DFT results

crystal	symmetry	system	theory	theoretical electronic band gap [eV]
AgLaF4	P4/mmm	-	DD-RSH-CAM	7.85
Sn2Al2Se3S	Fmm2, #42	-4.5% uniaxial strain along [010]	HSE06	0.00
SrCaMgAsP	Cmc21	-	HSE06	1.65
Rb2I2BrCl	Cm	+2.25% shear strain between [001] and [010]	HSE06	2.96